{"formula": "2H-MoTe2 (P63/mmc) with a substitutional Ta_Mo density of 5.4×10²⁰ cm⁻³ (4.17% of the Mo sublattice)", "case": "neutral dopants periodically arranged in the layered bulk, cell fixed to the undoped r2SCAN+rVV10 one, spin-orbit interaction omitted", "xc": "HSE06 on r2SCAN+rVV10 geometries", "remark": "this method missed its lab check; the sampled k-points may miss some valleys", "hole optical effective mass (undoped host, same hole concentration, jellium background) [mₑ]": 1.09, "unscreened plasma frequency ħω_p (undoped host, same hole density, compensating jellium) [eV]": 0.828}
{"formula": "an extra Co atom in amorphous Y2O3", "case": "charge +3, Fermi level at mid-gap, mean over cells' lowest sites", "xc": "r2SCAN+rVV10 on r2SCAN geometries", "remark": "not checked against measurements; a learned potential made the glass; the glass settled further in some cells", "solution energy referenced to bulk Co [eV]": 1.87, "dissolution energy with respect to a free Co atom [eV]": -3.02}
{"formula": "monoclinic HfO2", "sg": "P21/c", "case": "Nb on Hf's site next to a vacancy of O, charge -1, spin 1, on the O site with 4 Hf at a mean 2.20 Å, about C1 symmetry, nucleus: O with 3 Hf at 2.04 to 2.13 Å, 3.52 Å from the atom with the most spin", "xc": "PBEsol on HSE06 geometries", "remark": "the sign means little, as η is near 1", "nuclear quadrupole coupling constant of ¹⁷O [MHz]": 0.60}
{"formula": "non-crystalline In–Ga–Zn oxide with [In]:[Ga]:[Zn] = 1:3:6", "case": "Zn atom (bonded to 4 O at 1.92 to 2.18 Å), quenched sample no. 6, free of defects", "xc": "DFT (r2SCAN)", "remark": "such values missed their lab check; a learned potential made the glass", "⁶⁷Zn NMR quadrupolar coupling parameter C_Q [MHz]": 24.2, "electric-field-gradient (EFG) asymmetry η": 0.19}